Calculated properties

## HfZrO4 (Pc), interstitial Co, an ordered alloy, in the lowest form on its migration path
DFT-PBEsol results
remark: a rival form or path lies close; the supercell may bias an open shell's anisotropy; not checked against measurements
lowest principal elastic dipole moment at charge +3 and E_F = E_v (positive sign: defect expands the lattice): 10.9 eV
elastic dipole P_mid (intermediate eigenvalue, positive for outward expansion of the crystal), charge +3, E_F = VBM: 12.9 eV
largest principal value of the elastic dipole tensor in charge state +3 with the Fermi level at the VBM (positive for lattice expansion): 31.7 eV